Computed values

When antifluorite Li2S (Fm-3m) (at 300 K) is calculated with r²SCAN, the median free path (heat carriers) is 17 nm, the median speed (heat carriers) is 4.1 km/s and the median lifetime (heat carriers) is 4.2 ps.

We ran r²SCAN on CuV2O6 (P-1) and found that its percent change of axes for 1 percent of volume (a) is 0.12, its percent change of axes for 1 percent of volume (b) is 0.35 and its percent change of axes for 1 percent of volume (c) is 0.17.

When orthorhombic PdSi is calculated with r²SCAN, the thermal expansion at 300 K (a) is 14.0 ppm/K, the thermal expansion at 300 K (b) is -4.6 ppm/K and the thermal expansion at 300 K (c) is 21.0 ppm/K. In the lab, PdSi (Pnma) shows a linear thermal expansion coefficient of 16 10⁻⁶/K.

When BaGeS2 (P21/c) (at 600 K) is calculated with r2SCAN+rVV10, the lattice thermal conductivity is 0.55 W/(m K), the isotopically pure lattice thermal conductivity is 0.55 W/(m K), the lattice thermal conductivity in 100 nm grains is 0.52 W/(m K), the lattice thermal diffusivity is 0.36 mm²/s, the isochoric heat capacity is 1.52 MJ/(m³ K) and the heat capacity weighted anharmonic linewidth percent of frequency is 7.5.

We ran r²SCAN on Cs2Li2TiO4 (P-1) (at 300 K) and found that its frequency below which heat is carried (50%) is 34 cm-1 and its frequency below which heat is carried (90%) is 190 cm-1.

When p-type transport in brownmillerite Ba2In2O5 is calculated with HSE06 + spin-orbit coupling, the Seebeck coefficient at 300 K (doping 1e+18 per cm³) is 520 μV/K, the Seebeck coefficient at 300 K (doping 1e+19 per cm³) is 322 μV/K, the Seebeck coefficient at 300 K (doping 1e+20 per cm³) is 127 μV/K and the Seebeck coefficient at 300 K (doping 1e+21 per cm³) is 16 μV/K.

We ran r²SCAN on CaSn3S4 (Pm) (remark: signs depend on the cell's orientation) and found that its second-harmonic coefficient (d33) is 334 pm/V, its second-harmonic coefficient (d11) is -131 pm/V, its second-harmonic coefficient (d31) is -98.1 pm/V, its second-harmonic coefficient (d32) is -87.8 pm/V, its second-harmonic coefficient (d13) is 56.2 pm/V and its second-harmonic coefficient (d12) is 34.0 pm/V.

We ran HSE06 + spin-orbit coupling on conduction-band electrons in RbSc3F10 (Pmma) and found that its Seebeck coefficient at 300 K (doping 1e+18 per cm³) is -655 μV/K, its Seebeck coefficient at 300 K (doping 1e+19 per cm³) is -458 μV/K, its Seebeck coefficient at 300 K (doping 1e+20 per cm³) is -269 μV/K and its Seebeck coefficient at 300 K (doping 1e+21 per cm³) is -122 μV/K.

We ran r²SCAN on AgPN2 (I-42d) and found that its electronic permittivity is 5.52, its ionic permittivity is 5.63, its refractive index is 2.35, its birefringence is 0.057, its reflectance below the gap is 0.162 and its electronic polarisability is 6.33 Å³ per formula unit.

We ran r2SCAN+U on NiGa2O4 (P4122) (at 600 K) and found that its median free path (heat carriers) is 120 nm, its median speed (heat carriers) is 4.1 km/s and its median lifetime (heat carriers) is 21 ps.

We ran HSE on rhombohedral Zn3B7O13Cl boracite and found that its electronic permittivity is 3.00, its refractive index is 1.73, its birefringence is 0.039, its reflectance below the gap is 0.072 and its electronic polarisability is 21.1 Å³ per formula unit.

We ran r²SCAN on CaLa2Cu2O6 (I4/mmm) and found that its percent change of axes for 1 percent of volume (a) is 0.29 and its percent change of axes for 1 percent of volume (c) is 0.42.

When BaNiF5 (P212121) is calculated with r2SCAN+U and HSE06 (remark: signs depend on the cell's orientation), the piezoelectric stress coefficient (e14) is 0.10 C/m², the piezoelectric stress coefficient (e25) is 0.04 C/m² and the piezoelectric stress coefficient (e36) is 0.07 C/m².

We ran r2SCAN+U on BaMn(SO4)2 (R-3) and found that its rms displacement at 298 K (O, c) is 0.117 Å and its rms displacement at 298 K (O, perpendicular to c) is 0.105 Å.

When conduction-band electrons in InSbS (Cm) is calculated with r2SCAN + spin-orbit coupling (remark: The undoped crystal's own electrons and holes change the coefficient by 10 μV/K or more up to 10¹⁸ per cm³ at 900 K, and the second set's often at heavier doping and lower temperature too. Those values hang on the gap, and on giving electrons and holes the same relaxation time. r2SCAN usually makes a gap too narrow. HSE06 gives these bands a gap of 1.22 eV), the Seebeck coefficient at 300 K (doping 1e+18 per cm³) is -342 μV/K, the Seebeck coefficient at 300 K (doping 1e+19 per cm³) is -172 μV/K, the Seebeck coefficient at 300 K (doping 1e+20 per cm³) is -71 μV/K and the Seebeck coefficient at 300 K (doping 1e+21 per cm³) is -37 μV/K.

When Ba2NF (R-3m) is calculated with r2SCAN + spin-orbit coupling (remark: The undoped crystal's own electrons and holes change the coefficient by 10 μV/K or more up to 10¹⁹ per cm³ at 900 K, and the second set's often at heavier doping and lower temperature too. Those values, of which some even have their sign reversed, hang on the gap, and on giving electrons and holes the same relaxation time. r2SCAN usually makes a gap too narrow. HSE06 gives these bands a gap of 1.89 eV), the undoped Seebeck coefficient with scattering by density of states (900 K) is -681 μV/K.